DFT results

1. Rh(111) with adsorbed Rh(CH2CHCH2)2(CH2CHCH): rev-vdW-DF2 shortest bond from adsorbate Rh to surface Rh 2.59 Å, shortest bond from adsorbate C to surface Rh 2.06 Å, longest Rh-C bond length within the adsorbate 2.21 Å, longest C-C bond length within the adsorbate 1.47 Å